Simulation summary

r²SCAN predicts that orthorhombic K$_3$Pt$_2$O$_4$ (space group #63) has a magnetization M of 0.1 Bohr magnetons per atom.